At the LDA level, tetragonal Co3Al2Si in P4/mmm shows a DOS within ~0.2 eV of EF of 0.553 states/eV per atom, a spin polarization P close to the Fermi level of 15.48 % and a max. atomic spin moment ms of 0.423 μB.